DFT results

DFT (r2SCAN) gives an In atom (bonded to 5 O; 3.20 Å from the defect) at interstitial H (charge -1; as H on metal; nearest metals Zn at 1.6 Å, Zn at 1.7 Å, Zn at 2.7 Å, Zn at 2.8 Å and In at 2.8 Å) in amorphous In-Zn-O with In:Zn = 1:5 (remark: such values missed their lab check, which had only other elements; a learned potential made the glass; usually not the lowest form at this charge) a QCC C_Q for In-115 of 64 MHz and an electric field gradient asymmetry parameter of 0.52. DFT (r2SCAN) gives an In atom (bonded to 7 O; to 6 O without the defect; 3.94 Å from the defect) at an O vacancy (charge 0; the missing O was bonded to 3 In and 1 Ga; nearest metals Ga at 1.7 Å, In at 2.0 Å, In at 2.5 Å, In at 2.7 Å and In at 3.2 Å) in amorphous In-Ga-O with In:Ga = 1:1 (remark: such values missed their lab check, which had only other elements; a learned potential made the glass; it may ionize in a larger cell) a QCC C_Q for In-115 of -208 MHz and an electric field gradient asymmetry parameter of 0.62. HSE06 on r2SCAN geometries predicts that an In atom (bonded to 6 O at 2.13 to 2.26 Å) in amorphous In-Ga-Zn-O (In:Ga:Zn = 2:1:2) (pristine, quenched model 3) (remark: such values missed their lab check, which had only other elements; a learned potential made the glass) has a QCC C_Q for In-115 of -198 MHz. r2SCAN with semicore states predicts that an In atom (bonded to 5 O at 2.11 to 2.28 Å) in amorphous In-Ga-Zn-O (In:Ga:Zn = 3:1:2) (pristine, quenched model 4) (remark: such values missed their lab check, which had only other elements; a learned potential made the glass) has a QCC C_Q for In-115 of 106 MHz.